DFT results

Within r2SCAN meta-GGA, moly disilicide in I4/mmm (C11b-type, [100] compression, transverse and shear stresses relaxed) (remark: past the first instability in r2SCAN) is found to have a stiffness of the softest long-wavelength acoustic wave (at 12% compressive strain) of 101.3 GPa and a stiffness of the softest long-wavelength acoustic wave (at 14% compressive strain) of 67.5 GPa.

Within r2SCAN meta-GGA, titanium disilicide in Fddd (C54 structure, axes b < a < c, in compression along [010], other stresses relaxed) is found to have a stiffness of the softest long-wavelength acoustic wave (at 8% compressive strain) of 83.9 GPa and a stiffness of the softest long-wavelength acoustic wave (at 12% compressive strain) of 65.6 GPa.

nickel monoaluminide in Pm$\bar{3}$m (under uniaxial tension along [110], all other stress components relaxed) was studied in r2SCAN meta-GGA, where its stiffness of the softest long-wavelength acoustic wave (at 7.5% tensile strain) equals 10.8 GPa.

ruthenium monoaluminide in Pm$\bar{3}$m (under (123)[$\bar{1}$$\bar{1}$1] shear, all other stress components relaxed) was studied in r2SCAN meta-GGA, where its stiffness of the softest long-wavelength acoustic wave (at 14% shear strain) equals 72.1 GPa and its stiffness of the softest long-wavelength acoustic wave (at 17.5% shear strain) equals 56.6 GPa.

Within r2SCAN meta-GGA, indium monophosphide in F$\bar{4}$3m (constant hydrostatic P = 4 GPa, tension ∥ [100], other σ$_{ij}$ relaxed, σ and ε referenced to the state under P alone) (remark: past the first instability in r2SCAN) is found to have a stiffness of the softest long-wavelength acoustic wave (at 27.5% tensile strain) of -1.6 GPa and a stiffness of the softest long-wavelength acoustic wave (at 30% tensile strain) of -2.4 GPa.

Rh in Fm-3m (under a constant hydrostatic pressure of 4 GPa, in tension along [100], other stresses relaxed, stress and strain counted from the hydrostatic state) was studied in r2SCAN meta-GGA (remark: run without spin, though a magnetic state lies lower at the highest stress; past the first instability in r2SCAN), where its stiffness of the softest long-wavelength acoustic wave (at 12.5% tensile strain) equals 65.4 GPa, its stiffness of the softest long-wavelength acoustic wave (at 15% tensile strain) equals 36.8 GPa and its stiffness of the softest long-wavelength acoustic wave (at 25% tensile strain) equals 11.5 GPa.

zirconium(IV) oxide in P4$_{2}$/nmc (tetragonal structure, in shear on (011) along [100], other stresses relaxed) was studied in r2SCAN meta-GGA, where its stiffness of the softest long-wavelength acoustic wave (at 3.5% shear strain) equals -0.3 GPa.

Within r2SCAN meta-GGA, TiN in Fm-3m (in hydrostatic tension) (remark: run without spin, though a magnetic state lies lower at the highest stress; past the first instability in r2SCAN) is found to have a stiffness of the softest long-wavelength acoustic wave (at 6% mean linear strain) of 81.0 GPa, a stiffness of the softest long-wavelength acoustic wave (at 8% mean linear strain) of 45.3 GPa and a stiffness of the softest long-wavelength acoustic wave (at 14% mean linear strain) of -22.4 GPa.

Within r2SCAN meta-GGA, TaN in P-6m2 (WC-type structure, under a constant hydrostatic pressure of 8 GPa, in tension along [2-1-10], other stresses relaxed, stress and strain counted from the hydrostatic state) is found to have a stiffness of the softest long-wavelength acoustic wave (at 20% tensile strain) of 48.4 GPa.

Mo in Im-3m (in shear on (112) along [-1-11], other stresses relaxed) was studied in r2SCAN meta-GGA, where its stiffness of the softest long-wavelength acoustic wave (at 17.5% shear strain) equals 9.8 GPa.

Within r2SCAN meta-GGA, cobalt disilicide in Fm$\bar{3}$m (fluorite structure, uniaxial compression along [111], other stress components relaxed) is found to have a stiffness of the softest long-wavelength acoustic wave (at 4% compressive strain) of 37.2 GPa and a stiffness of the softest long-wavelength acoustic wave (at 6% compressive strain) of 21.4 GPa.

Within r2SCAN meta-GGA, Al in Fm-3m (in shear on (001) along [110], other stresses relaxed) is found to have a stiffness of the softest long-wavelength acoustic wave (at 14% shear strain) of 16.8 GPa and a stiffness of the softest long-wavelength acoustic wave (at 17.5% shear strain) of 9.0 GPa.

Within r2SCAN meta-GGA, carborundum in P6$_{3}$mc (4H, equibiaxial tensile strain in the (11$\bar{2}$0) plane, out-of-plane stress relaxed) is found to have a stiffness of the softest long-wavelength acoustic wave (at 14% biaxial strain) of 51.0 GPa.

Within r2SCAN meta-GGA, silicon(IV) oxide in P3$_{1}$21 (alpha-quartz form, pure shear stress on (0001) along [$\bar{1}$2$\bar{1}$0], cell otherwise relaxed) (remark: the indices depend on the axes' setting, which may be turned 180° about c from the usual one; past the first instability in r2SCAN) is found to have a stiffness of the softest long-wavelength acoustic wave (at 14% shear strain) of -8.0 GPa.

Within r2SCAN meta-GGA, carbon in Fd$\bar{3}$m (under (001)[100] shear, all other stress components relaxed) is found to have a stiffness of the softest long-wavelength acoustic wave (at 21% shear strain) of 288.2 GPa and a stiffness of the softest long-wavelength acoustic wave (at 28% shear strain) of 13.6 GPa.

Ga2O3 in C2/m (β-gallia-type structure, axes b < c < a, β = 104°, in uniaxial strain normal to (100), lateral lattice held) was studied in r2SCAN meta-GGA (remark: past the first instability in r2SCAN), where its stiffness of the softest long-wavelength acoustic wave (at 9% tensile strain) equals -17.9 GPa.

tungsten monocarbide in P$\bar{6}$m2 (structure type WC, tensile axis ∥ [2$\bar{1}$$\bar{1}$0], other σ$_{ij}$ = 0) was studied in r2SCAN meta-GGA, where its stiffness of the softest long-wavelength acoustic wave (at 20% tensile strain) equals 49.2 GPa.

Within r2SCAN meta-GGA, platinum dialuminide in Fm$\bar{3}$m (cubic fluorite phase, [111] tensile loading, zero lateral and shear stresses) is found to have a stiffness of the softest long-wavelength acoustic wave (at 10% tensile strain) of 7.0 GPa and a stiffness of the softest long-wavelength acoustic wave (at 15% tensile strain) of 0.8 GPa.

hafnium(IV) oxide in P2$_{1}$/c (baddeleyite, a < b < c, β = 100°, uniaxial tensile stress along [100]) was studied in r2SCAN meta-GGA, where its stiffness of the softest long-wavelength acoustic wave (at 11.2% tensile strain) equals 32.4 GPa.

iridium in Fm$\bar{3}$m (isotropic in-plane tensile strain, (111) orientation, out-of-plane lattice spacing optimized) was studied in r2SCAN meta-GGA (remark: past the first instability in r2SCAN), where its stiffness of the softest long-wavelength acoustic wave (at 8% biaxial strain) equals 78.4 GPa and its stiffness of the softest long-wavelength acoustic wave (at 12% biaxial strain) equals 17.2 GPa.

tungsten silicide in I4/mmm (C11b structure, (110)[1$\bar{1}$1] shear, all other stress components relaxed) was studied in r2SCAN meta-GGA, where its stiffness of the softest long-wavelength acoustic wave (at 21% shear strain) equals 37.3 GPa.

Within r2SCAN meta-GGA, gallium mononitride in P6$_{3}$mc (wurtzite, [2$\bar{1}$$\bar{1}$0] tension under constant 2 GPa hydrostatic tensile stress, other stress components relaxed, stress and strain relative to the hydrostatic state) is found to have a stiffness of the softest long-wavelength acoustic wave (at 22.5% tensile strain) of 19.2 GPa.

aluminium nitride in P6$_{3}$mc (hexagonal wurtzite, hydrostatic pressure held at 4 GPa, stretched along [0001], other stresses kept at their hydrostatic values, stress and strain zeroed after pressurization) was studied in r2SCAN meta-GGA, where its stiffness of the softest long-wavelength acoustic wave (at 15% tensile strain) equals 60.6 GPa.

aluminium arsenide in F$\bar{4}$3m (under uniaxial tension along [100], all other stress components relaxed) was studied in r2SCAN meta-GGA, where its stiffness of the softest long-wavelength acoustic wave (at 30% tensile strain) equals 2.1 GPa.

Within r2SCAN meta-GGA, Si3N4 in P63/m (β-Si3N4-type structure, in biaxial tension in (11-20), equal strains in the plane, free along its normal) is found to have a stiffness of the softest long-wavelength acoustic wave (at 12% biaxial strain) of 68.2 GPa and a stiffness of the softest long-wavelength acoustic wave (at 16% biaxial strain) of 35.2 GPa.

zirconium boride in P6/mmm (AlB$_{2}$-type, (11$\bar{2}$2)[$\bar{1}$$\bar{1}$23] shear, other stress components relaxed) was studied in r2SCAN meta-GGA, where its stiffness of the softest long-wavelength acoustic wave (at 28% shear strain) equals 34.8 GPa.

Within r2SCAN meta-GGA, Al3Sc in Pm-3m (L12 structure, in tension along [100], other stresses relaxed) is found to have a stiffness of the softest long-wavelength acoustic wave (at 10% tensile strain) of 16.1 GPa and a stiffness of the softest long-wavelength acoustic wave (at 12.5% tensile strain) of -0.5 GPa.

lithium metaniobate in R3c (structure type LiNbO$_{3}$, tensile axis ∥ [2$\bar{1}$$\bar{1}$0], other σ$_{ij}$ = 0) was studied in r2SCAN meta-GGA, where its stiffness of the softest long-wavelength acoustic wave (at 7.5% tensile strain) equals 19.9 GPa.

wolfram in Im$\bar{3}$m (under (110)[1$\bar{1}$0] shear, all other stress components relaxed) was studied in r2SCAN meta-GGA, where its stiffness of the softest long-wavelength acoustic wave (at 14% shear strain) equals 47.8 GPa.

Within DFT (PBEsol), Co in P63/mmc (in compression along [0001], other stresses relaxed) is found to have a stiffness of the softest long-wavelength acoustic wave (at 14% compressive strain) of 21.0 GPa.

Within r2SCAN meta-GGA, gallium monoarsenide in F$\bar{4}$3m (under uniaxial strain perpendicular to (111), in-plane lattice parameters fixed) is found to have a stiffness of the softest long-wavelength acoustic wave (at 9% tensile strain) of 26.4 GPa and a stiffness of the softest long-wavelength acoustic wave (at 12% tensile strain) of 23.6 GPa.

Within r2SCAN meta-GGA, Ta in Im-3m (in shear on (001) along [100], other stresses relaxed) is found to have a stiffness of the softest long-wavelength acoustic wave (at 21% shear strain) of 9.3 GPa.